First-principles data

| Formula | Space group | Theory | Remark | Energy of mixing from ScIn3O6 and ScGa3O6 in the R3 structure [meV/atom] |
|---|---|---|---|---|
| rhombohedral ScInGa₂O₆ | R3 | PBE0 | doubtful: it includes the strain energy of another functional's geometry | 9.916 |